Task: estimate the DFT (PBEsol) result for a (100)-oriented surface of SnSi3 (C2/m) (9.9 Å film, hydrogen-capped).
Answer: electron affinity (EA) 3.78 eV

Task: estimate the PBE+D3(BJ) result for As_S (site 2 of 8) in TiSn2NbS8 (P3m1) (4.17% As).
Answer: DOS within ~0.4 eV of E_F 0.279 states/eV per atom

Q: What does DFT (PBEsol) give for Sc4AlInN6 (Cm)?
A: The electron band mass is 0.39 m_e.

Q: What does DFT (PBEsol) give for Fe_Ga (next to 2 As and 2 P) in Ga2Al2As3P (Pm) (1 in 8) (remark: doubtful: the moment doesn't fit the electron count, so bands are partly filled on this k-mesh)?
A: The net magnetic moment of the simulation cell (spin only) is 4.787 μB and the highest spin magnetic moment among all atomic sites is 3.261 μB.

Task: estimate the DFT (PBE) result for a (001)-oriented surface of C11b Hf2Cu (22.3 Å film).
Answer: E_surf 2.58 J/m^2

Task: estimate the DFT (PBE) result for a (010)-oriented surface of In4NPAs2 (Cm) (10.3 Å film).
Answer: E_surf 0.42 J/m^2

Task: estimate the PBE+D3(BJ) result for a 2D sheet of Hg6Si2O7 (C2/m) (1 layer).
Answer: ionization energy 5.61 eV

Task: estimate the PBEsol+D3(BJ) result for neutral V_Ga (3-fold site) in Ga2CS (R3m) (28-atom cell) (remark: doubtful: the moment doesn't fit the electron count, so bands are partly filled on this k-mesh).
Answer: computed largest energy gap near the Fermi level 0.460 eV and computed energy of the lowest unoccupied state relative to the highest occupied state 0.000 eV

Task: estimate the DFT (PBEsol) result for a neutral Al interstitial in In2GaAlO4 (P-3m1) (32-atom cell).
Answer: largest host-atom relaxation distance 1.855 Å

Q: What does PET-OMAD-S (machine-learned potential) give for SnSi4C5 (Imm2)?
A: The formation energy per atom is -0.01 eV per atom.

Task: estimate the DFT (r2SCAN) result for a (100)-oriented surface of Si5C3Ge2 (C2) (15.3 Å film) (remark: doubtful: the cells may differ in a second way, such as a distortion that only some of them made, so their differences needn't come from the stated change).
Answer: ionization energy 4.85 eV

Task: estimate the DFT (LDA) result for the (100) surface of IrPtGe2 (Pmn21) (3.7 Å film).
Answer: ⟨d_NN⟩ 2.450 Å, slab thickness between the outermost nuclei 2.639 Å and closest atom–atom distance 2.450 Å

Q: What does DFT (PBEsol) give for a (100)-oriented surface of InBiGaAlSb4 (I-4) (6.4 Å film)?
A: The ionization energy is 4.80 eV.

Task: estimate the DFT (r2SCAN) result for neutral Te_i in Mo4STe7 (P3m1) (36-atom cell).
Answer: net magnetic moment of the simulation cell (spin only) 0.099 μB and highest spin magnetic moment among all atomic sites 0.061 μB

Q: What does DFT (PBEsol) give for Sc2InN3 (P21/m)?
A: The volume per atom is 11.6 Å^3/atom.

Q: What does DFT (LDA) give for Sb_Sn in romarchite (SnO) (under +0.5% of biaxial strain in the (001) plane, 12.5% Sb)?
A: The DOS within ~0.4 eV of E_F is 0.124 states/eV per atom.

Task: estimate the DFT (PBEsol) result for Ag_Cd in defect chalcopyrite CdGa2Se4 (I-4) (1 in 5).
Answer: unit cell dimension a 5.733 Å, c lattice constant 10.73 Å, avg. dopant–NN distance (4 neighbors) 2.578 Å and relative variation of the volume per atom -0.564 %

Q: What does SevenNet-l3i5 (machine-learned potential) give for neutral Cu_i in MgCd2ZnS4 (Pm) (32-atom cell, from the pure elements)?
A: The energy of formation is 1.13 eV.

Task: estimate the PET-OMAD-S (machine-learned potential) result for HfZr3N4 (Pm-3m).
Answer: formation energy per atom -1.97 eV per atom

Task: estimate the DFT (PBEsol) result for a sheet of ZrSnS2Se2 (Pm) (2 layers) (remark: doubtful).
Answer: work function 6.03 eV

Task: estimate the DFT (r2SCAN) result for a neutral Se-on-Pt antisite in PtSeTe (P3m1) (27-atom cell, from the pure elements).
Answer: energy of formation 1.87 eV

Task: estimate the optB88-vdW result for a 2D sheet of PtPdTe2Se2 (Pm) (1 layer).
Answer: energy of cleavage 0.60 J/m^2

Task: estimate the DFT (PBE) result for PbSnTe2 (P4/mmm).
Answer: volume per atom 34.2 Å^3/atom

Q: What does DFT (PBEsol) give for a (100)-oriented surface of MgCd4Se5 (I-4m2) (8.6 Å film)?
A: The ionization energy is 5.79 eV.

Q: What does SevenNet-l3i5 (machine-learned potential) give for Co2GaAs (P21)?
A: The volume per atom is 12.6 Å^3/atom.

Q: What does DFT (PBEsol) give for Cu3Ti-type Cu3Sn?
A: The formation energy per atom is -0.02 eV per atom.
Experiment gives it a formation enthalpy of -32.8 kJ/mol (orthorhombic Cu3Ti type).

Q: What does DFT (r2SCAN) give for a (010)-oriented surface of nisbite (NiSb2) (15.9 Å film)?
A: The DOS within ~0.2 eV of E_F is 0.460 states/eV per atom.

Q: What does DFT (PBE) give for Zr2Sn2GeC3 (Cmm2)?
A: The ρ_calc is 5.668 g cm⁻³, the ⟨d_NN⟩ is 2.265 Å, the unit cell dimension a is 7.718 Å, the unit-cell parameter b is 7.724 Å, the c lattice constant is 5.195 Å and the Sn–neighbour distance averaged over the 4 closest atoms is 2.367 Å.

Task: estimate the optB88-vdW result for a sheet of Al2SeS (P63mc) (3 layers).
Answer: direction-averaged hole mass m_h (harmonic mean) 4.656 m_e

Task: estimate the HSE06@PBE result for the (100) surface of GeZrO4 (Cmmm) (13.1 Å film).
Answer: electron affinity (EA) 6.17 eV

Task: estimate the DFT (PBE) result for Se substituting for S in marcasite FeS2 (Pnnm) (1 in 16).
Answer: computed largest energy gap near the Fermi level 0.924 eV and computed energy of the lowest unoccupied state relative to the highest occupied state 0.924 eV

Task: estimate the rev-vdW-DF2 result for a neutral Te-on-Se antisite in WMoSe2Te2 (P-6m2) (24-atom cell).
Answer: computed largest energy gap near the Fermi level 0.571 eV and computed energy of the lowest unoccupied state relative to the highest occupied state 0.571 eV